Calculated properties

With PBEsol, we obtain for Cu<sub>4</sub>ZnGe (P-1, no. 2) (remark: doubtful: the k-mesh, or the interpolation on it, may be too coarse) a length of lattice vector a of 2.709 angstrom, a length of lattice vector b of 4.484 angstrom and a unit cell dimension c of 6.740 angstrom.
With optB88-vdW, we obtain for a nanosheet of PdSnSe<sub>3</sub> (P2<sub>1</sub>/m, no. 11) (1 layer) a ΔH<sub>f</sub> of -0.24 eV/atom.
With PBEsol, we obtain for WTiO4 (I41md) a frequency of the lowest Γ-point optical mode (negative values denote imaginary frequencies) of 134.2 1/cm.
With PET-OMAD-S (machine-learned potential), we obtain for Mo<sub>2</sub>AsS<sub>2</sub> (P2<sub>1</sub>/m, no. 11) a frequency of the lowest Γ-point optical mode (negative values denote imaginary frequencies) of 107.7 1/cm.
Calculations on a (11-20)-oriented Cd<sub>3</sub>Zn<sub>2</sub>SSe<sub>4</sub> surface (R3m, no. 160) (4.1 Å film) with PBEsol yield an E<sub>surf</sub> of 0.30 J/m^2.
Calculations on a (010)-oriented Pd<sub>4</sub>Au<sub>3</sub> surface (Immm, no. 71) (3.9 Å film) with HISS yield a computed band-gap energy of 0.00 eV.
With HISS, we obtain for Sc<sub>3</sub>CAs (Cmcm, no. 63) a near-Fermi-level density of states (DOS, window half-width ≈ 0.4 eV) of 0.436 states/eV per atom.
With rVV10, we obtain for a sheet of NbSe5 (Cmcm) (3 layers) a near-Fermi-level density of states (DOS, window half-width ≈ 0.2 eV) of 0.392 states/eV per atom.
Calculations on a (11-20)-oriented Sc<sub>2</sub>PBi surface (R-3m, no. 166) (3.8 Å film) with r²SCAN+SOC yield a CBM depth below vacuum of 3.96 eV.
Calculations on a neutral vacant Al site (12-fold site) in Ca<sub>2</sub>PdCuAl<sub>4</sub> (Amm2, no. 38) (32-atom cell, from the pure elements) with SOGGA11 (remark: doubtful: it includes the strain energy of another functional's geometry) yield a defect formation energy of 1.58 eV.
With HSE06, we obtain for Sr at the Y position in YCuSe<sub>2</sub> (P2<sub>1</sub>/c, no. 14) (1 in 8) a computed widest gap in the density of states around E<sub>F</sub> of 1.796 eV and a computed gap between the highest occupied and lowest unoccupied levels of 0.000 eV.
With r²SCAN+rVV10, we obtain for P at the N position (site 3 of 3) in Nb<sub>2</sub>W<sub>5</sub>C<sub>2</sub>N<sub>5</sub> (P-6m2, no. 187) (20% P) a near-Fermi-level density of states (DOS, window half-width ≈ 0.4 eV) of 0.309 states/eV per atom.